With HSE06, we obtain for a substitutional Al dopant (Al(Sn)) in diamond cubic tin (Al doping level: 12.5%) a density of states within about 0.4 eV of the Fermi energy of 0.351 states/eV per atom.
Calculations on a neutral Mg monovacancy (V(Mg)) (7-fold site) in Mg8Pd2Sn3 in Cmmm, #65 (periodic cell with 26 atoms) with PBEsol yield a density of states within about 0.4 eV of the Fermi energy of 0.346 states/eV per atom.